Simulation summary

Q: What does HSE06 ΔSCF on r2SCAN geometries give for an O atom (neighbours Ga at 1.80 Å (which has 4 O), Zn at 1.93 Å (5 O), In at 2.10 Å (6 O)) in amorphous InGaZnO4 (cooled at 270 K/ps) (defect-free, quenched sample 2) (remark: not checked against measurements; a learned potential made the glass)?
A: The ΔEB(O 1s) with respect to the pristine-film O average is -0.49 eV.